Calculated properties

Task: estimate the band alignment (HSE06, as a correction to r2SCAN+rVV10) result for the (0001) surface of ilmenite NaBiO3 (space group R-3) (against: water).
Answer: HSE06 driving force for photocatalytic H₂ evolution at pH 7 -0.15 eV, HSE06 driving force for water oxidation at pH 7 1.61 eV and HSE06 minimum band-edge margin for overall water splitting at neutral pH -0.15 eV